{"formula": "rutile TiO2", "case": "C interstitial (C(i))", "xc": "hybrid DFT (HSE06)", "zero phonon line (hole capture at charge +3) [eV]": 2.96, "relaxation energy (hole capture at charge +3) [eV]": 1.02, "mean phonon energy (hole capture at charge +3) [meV]": 86, "lower bound on the Huang Rhys factor (hole capture at charge +3)": 11.9, "classical barrier to nonradiative capture (hole capture at charge +3) [eV]": 0.92, "emission peak if radiative (hole capture at charge +3) [eV]": 1.93}
{"formula": "alpha-Al2O3", "sg": "R-3c", "case": "C on Al's site next to Mg on Al's site", "xc": "DFT (r2SCAN)", "remark": "C_Al–Mg_Al(-4) has rearranged away from the named sites; the host may rearrange around C_Al–Mg_Al(-4); C_Al–Mg_Al(-4) may not be converged; the host may rearrange around C_Al(-3)", "binding energy (positive if they attract) (C_Al(-3) + Mg_Al(-1) → C_Al–Mg_Al(-4)) [eV]": -0.83}